Simulation summary

amorphous Ga23Sb7Te70 by r2SCAN+rVV10 (remark: a learned potential made the glass; its conductivities tend to be high) => Cahill-Pohl minimum thermal conductivity at 300 K 0.26 W/(m K), Cahill-Pohl minimum thermal conductivity at high temperature 0.27 W/(m K), longitudinal speed of sound 2.40 km/s, transverse speed of sound 1.32 km/s
(Ta2O5)0.55(Al2O3)0.45 glass by r2SCAN+rVV10 (remark: a learned potential made the glass) => Cahill-Pohl minimum thermal conductivity at 300 K 0.92 W/(m K), Cahill-Pohl minimum thermal conductivity at high temperature 1.0 W/(m K), longitudinal speed of sound 4.72 km/s, transverse speed of sound 2.65 km/s
Sb52Te14Se21S13 glass (at.%) by r2SCAN with HSE06's shift (remark: a learned potential made the glass) => refractive index at 1550 nm 4.532
(ZrO2)0.864(Y2O3)0.136 glass by DFT (r2SCAN) (remark: a learned potential made the glass) => static dielectric constant 21.505
(Al2O3)0.288(MgO)0.329(HfO2)0.301(Y2O3)0.082 glass by DFT (r2SCAN) (remark: a learned potential made the glass) => static dielectric constant 13.535
amorphous Ge26Se74 by r2SCAN+rVV10 (remark: a learned potential made the glass) => density 4.145 g/cm³, Young's modulus 13.392 GPa, mean coordination 2.520, mean bond length 2.375 Å, formation energy -0.152 eV/atom
Cu51Nb23Si26 glass (at.%) by DFT (r2SCAN) (remark: a learned potential made the glass) => density 7.477 g/cm³, mean coordination 11.97, mean bond length 2.666 Å, formation energy -0.136 eV/atom
(HfO2)0.497(La2O3)0.183(ZrO2)0.189(TiO2)0.13 glass by DFT (r2SCAN) (remark: a learned potential made the glass) => static dielectric constant 20.901